Computed values

With r2SCAN+rVV10 with HSE06 band edges, we obtain for In vacancy in InGa2As3 (space group Cc) an emission width at 300 K (hole capture at charge 0) of 0.29 eV.
Calculations on substitutional zirconium on the samarium site (Zr_Sm) in Na1 Se2 Sm1 (space group R3̄m) with r2SCAN+rVV10 with HSE06 band edges (remark: further charges may be stable) yield an emission width at 300 K (hole capture at charge 0) of 0.30 eV.
Calculations on substitutional tantalum on the molybdenum site (Ta_Mo) in alpha-molybdenum(VI) oxide with r2SCAN+rVV10 with HSE06 band edges (remark: further charges may be stable) yield an emission width at 300 K (electron capture at charge 0) of 0.67 eV.
Calculations on a vacant cadmium site (Va_Cd) in Cd1 Mg2 Te3 (space group Cc) with r2SCAN+rVV10 with HSE06 band edges yield an emission width at 300 K (electron capture at charge -1) of 0.34 eV.
With r2SCAN with HSE06 band edges, we obtain for substitutional iron on the zinc site (Fe_Zn) in double perovskite strontium zinc tungstate (space group P2₁/c) (remark: further charges may be stable; The perfect crystal gains by a distortion that a defect or a carrier set off in another calculation, so it is probably unstable at 0 K, and these numbers are for the undistorted form) an emission width at 300 K (hole capture at charge 0) of 0.59 eV.
Calculations on a vacant aluminum site (Va_Al) in Al1 Bi1 Ni2 Ti2 (space group I4̄2d) with r2SCAN with HSE06 band edges yield an emission width at 300 K (electron capture at charge +2) of 0.17 eV.
With r2SCAN+rVV10 with HSE06 band edges, we obtain for substitutional nitrogen on the oxygen site (N_O) in In2 Mo1 O10 Te2 (space group P2₁/c) (site multiplicity 4, Wyckoff letter e, coordinates 0.08 0.05 0.33) an emission width at 300 K (electron capture at charge 0) of 0.65 eV.
With r2SCAN+rVV10 with HSE06 band edges, we obtain for F on S's site in orthorhombic GeS (space group Pnma) an emission width at 300 K (hole capture at charge -1) of 0.35 eV.
Calculations on Al on Zn's site in ZnSe2O5 (space group Pbcn) with r2SCAN with HSE06 band edges yield an emission width at 300 K (hole capture at charge 0) of 0.79 eV.
Calculations on substitutional iron on the magnesium site (Fe_Mg) in orthorhombic magnesium germanium nitride (space group Pna2₁) with r2SCAN with HSE06 band edges yield an emission width at 300 K (hole capture at charge 0) of 0.46 eV.
Calculations on V on Li's site in hexagonal Li3P (space group P63/mmc) (site 4f at 1/3 2/3 0.58) with r2SCAN with HSE06 band edges yield an emission width at 300 K (electron capture at charge +2) of 0.37 eV.
With r2SCAN with HSE06 band edges, we obtain for sulfur on the cadmium site (S_Cd) in ordered Cd₀.₂Zn₀.₈S (space group P3m1) (at (0, 0, 0), Wyckoff 1a) (remark: further charges may be stable) an emission width at 300 K (electron capture at charge +1) of 0.44 eV.
Calculations on substitutional tungsten on the tantalum site (W_Ta) in Bi3 O7 Ta1 (space group P1̄) (1b position, fractional coordinates 0, 0, 0.5) with r2SCAN with HSE06 band edges (remark: further charges may be stable) yield an emission width at 300 K (hole capture at charge 0) of 0.61 eV.
Calculations on germanium on the lutetium site (Ge_Lu) in Ge4 Lu6 O17 (space group P2/c) (Wyckoff position 4g (0.33, 0.41, 0.69)) with r2SCAN with HSE06 band edges (remark: further charges may be stable) yield an emission width at 300 K (hole capture at charge -1) of 0.70 eV.
With r2SCAN with HSE06 band edges, we obtain for Nb on Sn's site in BaSnF6 (space group R-3) an emission width at 300 K (hole capture at charge 0) of 0.80 eV.
With r2SCAN with HSE06 band edges, we obtain for substitutional copper on the magnesium site (Cu_Mg) in magnesium selenate (space group Pnma) an emission width at 300 K (hole capture at charge -1) of 0.57 eV.
Calculations on a vacant barium site (Va_Ba) in B4 Ba2 O11 Sc2 (space group C2/c) with r2SCAN with HSE06 band edges (remark: further charges may be stable) yield an emission width at 300 K (electron capture at charge -1) of 0.87 eV.
With r2SCAN with HSE06 band edges, we obtain for substitutional lithium on the beryllium site (Li_Be) in Be1 Na2 O4 Si1 (space group P2₁/c) (remark: further charges may be stable) an emission width at 300 K (electron capture at charge 0) of 0.82 eV.
With r2SCAN with HSE06 band edges, we obtain for Cl on S's site in ternary skutterudite Ge3Ir2S3 (space group R-3) (site 18f at 0.03 0.19 0.83) an emission width at 300 K (hole capture at charge -1) of 0.36 eV.
Calculations on substitutional magnesium on the yttrium site (Mg_Y) in O6 Sc3 Y1 (space group P2₁/m) with r2SCAN with HSE06 band edges yield an emission width at 300 K (electron capture at charge 0) of 0.66 eV.
Calculations on calcium on the yttrium site (Ca_Y) in Ca1 S4 Y2 (space group Pnma) (direct coordinates 0.39 0.25 0.92, Wyckoff symbol 4c) with r2SCAN with HSE06 band edges (remark: further charges may be stable) yield an emission width at 300 K (electron capture at charge 0) of 0.47 eV.
Calculations on barium on the lanthanum site (Ba_La) in Ba1 La2 O5 Pt1 (space group P4/mbm) with r2SCAN with HSE06 band edges (remark: further charges may be stable) yield an emission width at 300 K (electron capture at charge 0) of 0.54 eV.
Calculations on substitutional magnesium on the gallium site (Mg_Ga) in α-gallium orthophosphate with r2SCAN with HSE06 band edges (remark: further charges may be stable) yield an emission width at 300 K (electron capture at charge 0) of 0.86 eV.
Calculations on substitutional nickel on the tin site (Ni_Sn) in ilmenite-type zinc metastannate with r2SCAN with HSE06 band edges (remark: further charges may be stable) yield an emission width at 300 K (hole capture at charge -1) of 0.56 eV.